Computed values

Compound & Case & Functional & Remark & Initial-state ΔBE(O 1s) vs. the O mean in the defect-free film [eV] & Change in the atom's initial-state O 1s binding energy on introducing the defect [eV] \\
\hline
InGaZnO₄ in a low-density amorphous state at 5.24 g/cm³ & O atom (bonded to 2 In and 1 Ga; to 3 In without the defect; 3.65 Å from the defect) at interstitial H (charge -1; as a hydroxyl; nearest metals Zn at 2.5 Å, In at 2.5 Å, In at 2.6 Å, Zn at 2.6 Å and In at 3.6 Å) & DFT-r2SCAN & not checked against measurements; a learned potential made the glass; metals trap two of the electrons, and in HSE06 such forms are almost never as stable as charge +1; includes a lasting rearrangement of the glass; without the cell's charged background, about 0.2 eV higher per unit of positive charge; with the core hole its sign may differ & -0.07 & 0.09 \\